Calculated properties

| Compound | System | Theory | Remark | Atomic s spin population ρs in the PAW sphere [electrons] | p component of the local spin magnetization in the PAW sphere [electrons] | net spin of d character in the atom's projector augmented-wave sphere [electrons] |
|---|---|---|---|---|---|---|
| InGaZnO4 (amorphous) | In atom (neighbours O at 2.10, 2.11, 2.14 and 2.14 Å; nearest metal In at 2.93 Å; 1.91 Å from the defect) at an O vacancy (charge +1; the missing O was bonded to 2 In and 1 Zn; nearest metals In at 1.9 Å, In at 1.9 Å, Zn at 2.9 Å, Zn at 3.4 Å and Ga at 3.6 Å) | HSE06 on r2SCAN geometries | a learned potential made the glass; this form is never the stable one in HSE06 | 0.046 | 0.078 | 0.015 |